GGA-PBE predicts that TaNbC2 (R-3m) has a mean density of states in a window of roughly ±0.2 eV centred on EF of 0.334 states/eV per atom and a mean Fermi velocity ⟨vF⟩ of 7.663 10⁵ m/s.
GGA-PBEsol predicts that a (0 1 0) slab of Zr-Ni-Zn-Al compound Zr2NiZnAl2 (C2/m) (d_slab = 3.8 Å) has a mean density of states in a window of roughly ±0.2 eV centred on EF of 0.986 states/eV per atom.
revPBE predicts that a (0 1 0) slab of titanium aluminum arsenide TiAlAs (Fdd2) (d_slab = 4.4 Å) has a mean density of states in a window of roughly ±0.2 eV centred on EF of 0.737 states/eV per atom.
GGA-PBEsol gives a (0 1 0) slab of titanium vanadium sulfide TiVS2 (Pmc21) (d_slab = 11.6 Å) a mean density of states in a window of roughly ±0.2 eV centred on EF of 0.662 states/eV per atom.
r²SCAN gives the Hf-Zr compound HfZr (P-6m2) a mean density of states in a window of roughly ±0.2 eV centred on EF of 0.756 states/eV per atom and a mean Fermi velocity ⟨vF⟩ of 3.715 10⁵ m/s.
DFT-LDA gives fcc Ti a mean density of states in a window of roughly ±0.2 eV centred on EF of 1.748 states/eV per atom and a mean Fermi velocity ⟨vF⟩ of 3.415 10⁵ m/s.
GGA-PBEsol predicts that PdNiGeSi(0 0 1) (P21/m) (d_slab = 12.0 Å) has a mean density of states in a window of roughly ±0.2 eV centred on EF of 0.390 states/eV per atom.
DFT-LDA predicts that ZrSeTe (P3m1) has a mean density of states in a window of roughly ±0.2 eV centred on EF of 0.241 states/eV per atom and a mean Fermi velocity ⟨vF⟩ of 4.324 10⁵ m/s.
WC predicts that a (11-20) slab of cobalt nickel silicide CoNiSi4 (R-3m) (d_slab = 7.5 Å) has a mean density of states in a window of roughly ±0.2 eV centred on EF of 0.389 states/eV per atom.
GGA-PBEsol gives orthorhombic SrCuO2 a mean density of states in a window of roughly ±0.2 eV centred on EF of 0.170 states/eV per atom.
GGA-PBEsol gives Pd (Fm-3m) a mean density of states in a window of roughly ±0.2 eV centred on EF of 2.141 states/eV per atom and a mean Fermi velocity ⟨vF⟩ of 2.955 10⁵ m/s.
DFT-LDA gives KCoMnAs2 (I-4m2) a mean density of states in a window of roughly ±0.2 eV centred on EF of 0.541 states/eV per atom, a spin polarization P close to the Fermi level of -47.84 % and a largest atomic spin magnetic moment of 1.849 μB.
PW91 predicts that a (1 1 0) slab of Ta-W-Mo compound TaWMo2 (Fm-3m) (d_slab = 6.8 Å) has a mean density of states in a window of roughly ±0.2 eV centred on EF of 1.092 states/eV per atom.
GGA-PBE predicts that a (1 0 0) slab of Ru-Rh-Co-Al compound Ru3RhCo2Al6 (P2/m) (d_slab = 18.6 Å) has a mean density of states in a window of roughly ±0.2 eV centred on EF of 0.645 states/eV per atom.
GGA-PBEsol predicts that the titanium molybdenum nitride TiMoN2 (P-3m1) has a mean density of states in a window of roughly ±0.2 eV centred on EF of 0.269 states/eV per atom and a mean Fermi velocity ⟨vF⟩ of 3.673 10⁵ m/s.
r²SCAN predicts that a (1 0 0) slab of Ag-In-Bi compound AgInBi (Imm2) (d_slab = 6.4 Å) has a mean density of states in a window of roughly ±0.2 eV centred on EF of 0.328 states/eV per atom.
DFT-LDA gives the (010) surface of CoV2Se4 (C2/m) (6.7 Å film) a mean density of states in a window of roughly ±0.2 eV centred on EF of 0.730 states/eV per atom.
r²SCAN predicts that Pt2Mo-type VNi2(0 1 0) (Immm) (d_slab = 3.6 Å) has a mean density of states in a window of roughly ±0.2 eV centred on EF of 1.044 states/eV per atom, a spin polarization P close to the Fermi level of -0.24 % and a largest atomic spin magnetic moment of 1.567 μB.
GGA-PBEsol gives the (001) surface of C54 TiSi2 (Fddd) (6.4 Å film) a mean density of states in a window of roughly ±0.2 eV centred on EF of 0.922 states/eV per atom.
GGA-PBE predicts that a (1 0 1) slab of La-Cu-In compound La2Cu2In (P4/mbm) (d_slab = 3.5 Å) has a mean density of states in a window of roughly ±0.2 eV centred on EF of 0.999 states/eV per atom.
PBE+D3(BJ) predicts that a 2D slab of 1T-VTe2 (P-3m1) (thickness 1 layer) has a mean density of states in a window of roughly ±0.2 eV centred on EF of 0.617 states/eV per atom, a spin polarization P close to the Fermi level of -18.93 % and a largest atomic spin magnetic moment of 0.719 μB.
GGA-PBE predicts that a (0 0 1) slab of In-Al compound In6Al (C2/m) (d_slab = 9.4 Å) (remark: doubtful) has a mean density of states in a window of roughly ±0.2 eV centred on EF of 0.513 states/eV per atom.
GGA-PBE gives Ru2Ni2Cu (C2/m) a mean density of states in a window of roughly ±0.2 eV centred on EF of 1.152 states/eV per atom.
r²SCAN+rVV10 gives NaCl-type ThN(0 0 1) (d_slab = 12.8 Å) a mean density of states in a window of roughly ±0.2 eV centred on EF of 0.453 states/eV per atom.
WC predicts that a (0 1 0) slab of titanium silicide TiSi (Cmmm) (d_slab = 10.5 Å) has a mean density of states in a window of roughly ±0.2 eV centred on EF of 0.708 states/eV per atom.
GGA-PBEsol gives the (001) surface of MgFe2O3 (I4/mmm) (6.4 Å film) a mean density of states in a window of roughly ±0.2 eV centred on EF of 0.810 states/eV per atom, a spin polarization P close to the Fermi level of -85.27 % and a largest atomic spin magnetic moment of 3.306 μB.
PW91 predicts that a (0 0 1) slab of palladium copper arsenide PdCu3As2 (P-4m2) (d_slab = 5.9 Å) has a mean density of states in a window of roughly ±0.2 eV centred on EF of 0.702 states/eV per atom.
r²SCAN gives a (0 1 0) slab of titanium iridium silicide TiIrSi2 (P21/m) (d_slab = 4.0 Å) a mean density of states in a window of roughly ±0.2 eV centred on EF of 0.496 states/eV per atom.
GGA-PBE gives a (1 1 0) slab of Au-In compound AuIn (P4/mmm) (d_slab = 5.3 Å) a mean density of states in a window of roughly ±0.2 eV centred on EF of 0.413 states/eV per atom.
GGA-PBEsol gives Nb3CN2(0 0 1) (Immm) (d_slab = 9.4 Å) a mean density of states in a window of roughly ±0.2 eV centred on EF of 0.470 states/eV per atom.
GGA-PBE gives the (100) surface of HfSiO (P4/nmm) (6.5 Å film) (remark: doubtful) a mean density of states in a window of roughly ±0.2 eV centred on EF of 0.173 states/eV per atom.
GGA-PBEsol gives a (11-20) slab of cobalt gold silicide CoAuSi4 (R-3m) (d_slab = 5.9 Å) a mean density of states in a window of roughly ±0.2 eV centred on EF of 0.451 states/eV per atom.